Calculated properties

PET-MAD-S 1.6 (machine-learned potential) gives trigonal SnLi$_{2}$N$_{2}$ (P$\bar{3}$m1, no. 164) a direction-averaged lattice contribution to the thermal conductivity at 300 K of 12.31 W/(m·K), an in-plane (⊥ c) lattice thermal conductivity at 300 K of 14.53 W/(m·K), a lattice thermal conductivity κ$_{L}$ along c at 300 K of 7.871 W/(m·K) and a Tr(κ$_{L}$)/3 at 300 K with zero isotopic mass variance of 12.77 W/(m·K). GFN1-xTB (tight binding) gives orthorhombic ordered In$_{0.25}$Ga$_{0.75}$As (Pmm2, no. 25) (ε$_{biax}$ = +1% in the (010) plane, all other strains zero) (remark: without LO-TO splitting) a highest optical phonon frequency at Γ of 237 1/cm.